Cr$_{2}$NiAg (No. 123), lattice fixed to that of Cr$_{2}$NiCu | HSE03 | total magnetic moment per atom: 0.0 μB per atom
CrTi$_{2}$NbN$_{4}$ (No. 8), magnetic ordering: UUD | DFT (PBEsol) | total magnetic moment per atom: 0.1 μB per atom
Nb2WCo5 (Imm2), on the lattice of Nb2WMo5 | DFT (r2SCAN) | total magnetic moment per atom: 1.2 μB per atom
dibarium ferrite (No. 123), up-up-down-down antiferromagnetic order | DFT (PBEsol) | total magnetic moment per atom: 0.0 μB per atom
CrPt$_{5}$ (No. 123), +1% (001) biaxial strain | vdW-DF2 (remark: doubtful) | total magnetic moment per atom: 0.4 μB per atom
CoMnVS$_{4}$ (No. 8), magnetic ordering: UUD | MS-PBEl | total magnetic moment per atom: 0.1 μB per atom
alpha-manganese sulfate, -3.6% (001) biaxial strain | optB86b-vdW | total magnetic moment per atom: 0.8 μB per atom
Ba$_{2}$OsBiO$_{6}$ (No. 148) | TASK | total magnetic moment per atom: 0.3 μB per atom
LaCu$_{2}$O$_{4}$ (No. 88) | DFT (PBEsol) | total magnetic moment per atom: 0.1 μB per atom
MnTe3 (P21/m) | MS1 | total magnetic moment per atom: 0.6 μB per atom
Co$_{3}$IrNi$_{2}$ (No. 10) | r²SCAN+rVV10 | total magnetic moment per atom: 1.3 μB per atom
Cs$_{2}$MoI$_{3}$Br$_{3}$ (No. 164), +2% (0001) biaxial strain | rev-vdW-DF2 | total magnetic moment per atom: 0.2 μB per atom